First-principles data

sulvanite-type Cu3VTe4 by DFT-r2SCAN → volumetric mass density 6.06 g/cm³, cohesive energy per atom 3.48 eV/atom
Pb5Sb3O12F (P63/m) by DFT-r2SCAN → volumetric mass density 7.33 g/cm³, formation energy with respect to competing phases 173 meV atom⁻¹, cohesive energy per atom 4.08 eV/atom
Co5Ni4 (I4/mmm) by DFT-r2SCAN → volumetric mass density 9.22 g/cm³, formation energy with respect to competing phases 24 meV atom⁻¹, cohesive energy per atom 4.69 eV/atom, total density of states (TDOS) at E_F 0.87 per eV per atom
Ba2NbO4 (I4/mmm) by DFT-r2SCAN → volumetric mass density 6.36 g/cm³, formation energy with respect to competing phases 5 meV atom⁻¹, cohesive energy per atom 6.13 eV/atom, total density of states (TDOS) at E_F 0.27 per eV per atom
Zr31GeN32 (Pm-3m) by DFT-r2SCAN → volumetric mass density 7.20 g/cm³, formation energy with respect to competing phases 59 meV atom⁻¹, cohesive energy per atom 7.06 eV/atom, total density of states (TDOS) at E_F 0.30 per eV per atom
ZrAsSe (Immm) by DFT-r2SCAN → volumetric mass density 6.57 g/cm³, formation energy with respect to competing phases -10 meV atom⁻¹, cohesive energy per atom 4.97 eV/atom, total density of states (TDOS) at E_F 0.13 per eV per atom
Y10S19 (P42/n) by r²SCAN+rVV10 → volumetric mass density 4.24 g/cm³, formation energy with respect to competing phases -10 meV atom⁻¹, cohesive energy per atom 5.63 eV/atom
ZnBeO2 (I-42d) by r²SCAN+rVV10 → volumetric mass density 4.96 g/cm³, formation energy with respect to competing phases 38 meV atom⁻¹, cohesive energy per atom 5.12 eV/atom
Ti2Cd (I4/mmm) by DFT-r2SCAN → volumetric mass density 6.34 g/cm³, formation energy with respect to competing phases -26 meV atom⁻¹, cohesive energy per atom 3.56 eV/atom, total density of states (TDOS) at E_F 0.56 per eV per atom
Sc2ZrN (Immm) by DFT-r2SCAN → volumetric mass density 4.41 g/cm³, formation energy with respect to competing phases 106 meV atom⁻¹, cohesive energy per atom 5.63 eV/atom, total density of states (TDOS) at E_F 0.77 per eV per atom
gamma-eucryptite (LiAlSiO4) by DFT-r2SCAN → volumetric mass density 2.60 g/cm³, formation energy with respect to competing phases 29 meV atom⁻¹, cohesive energy per atom 6.04 eV/atom; vs experiment: LiAlSiO4 (eucryptite, R-3): density 2.66 g/cm³
ZrPd2Zn (Pmmn) by DFT-r2SCAN → volumetric mass density 9.55 g/cm³, formation energy with respect to competing phases -19 meV atom⁻¹, cohesive energy per atom 4.54 eV/atom, total density of states (TDOS) at E_F 0.50 per eV per atom